DFT results

PBEsol run on NbS2, 2D sheet, uniaxial strain ε_yy = -1%, y in-plane and ⊥ shortest lattice vector finished: WF = 5.34 eV
rev-vdW-DF2 run on TaS2, sheet finished: WF = 5.25 eV
PBEsol run on AmOBr, 2D sheet, in-plane strain: +0.75%, biaxial (remark: doubtful) finished: WF = 5.32 eV
LDA run on Ge2S3Te, 2D sheet, in-plane strain: -1.6%, biaxial (remark: doubtful) finished: WF = 5.28 eV
r2SCAN run on WReSeS3, 2D sheet, -2% uniaxial strain along the shortest lattice vector (remark: doubtful) finished: WF = 4.35 eV
PBEsol run on GeSeTe, 2D sheet (remark: doubtful) finished: WF = 5.11 eV
HSE06 run on Nb2S3Te, 2D sheet, +0.8% uniaxial strain along the shortest lattice vector (remark: doubtful) finished: WF = 6.02 eV
rSCAN run on SnMoTe4, 2D sheet (remark: doubtful) finished: WF = 4.57 eV
r2SCAN run on ZrSiTe, 2D sheet (remark: doubtful) finished: WF = 4.86 eV
PBEsol run on SnZrS2Se2, 2D sheet, in the SnGeS2Se2 lattice (remark: doubtful) finished: WF = 5.78 eV
PBEsol run on TiCl3, 2D sheet finished: WF = 5.11 eV
BEEF-vdW run on TaMoS2Se2, 2D sheet, +4% uniaxial strain along the shortest lattice vector (remark: doubtful) finished: WF = 6.15 eV
LDA run on GeInGaTe4, sheet, on the lattice of GeBiGaTe4 (remark: doubtful) finished: WF = 5.39 eV
LDA run on Sn2SeTe, 2D sheet, in-plane strain: -1.2%, biaxial (remark: doubtful) finished: WF = 3.91 eV
r²SCAN+SOC run on MoReSe4, 2D sheet, -0.5% uniaxial strain along the shortest lattice vector finished: WF = 4.45 eV
rSCAN run on FeCoPI, sheet (remark: doubtful) finished: WF = 3.10 eV
r²SCAN+rVV10 run on SnGeBi4Se8, sheet, +4% biaxial strain in its plane (remark: doubtful) finished: WF = 5.95 eV
r²SCAN+rVV10 run on ZrSnSe4, sheet finished: WF = 6.20 eV
HSE06 run on WSnSeS3, 2D sheet (remark: doubtful) finished: WF = 5.76 eV